{"compound": "hexagonal AlV(112̄0) surface", "space_group": "P6̄m2", "system": "5.5 Å film", "method": "PBE", "remark": "doubtful: it includes the strain energy of another functional's geometry", "specific surface energy [J/m2]": 1.89}
{"compound": "CdZnS2", "space_group": "P3m1", "system": "(11-20) surface, 7.9 Å film", "method": "PBEsol", "specific surface energy [J/m2]": 0.36}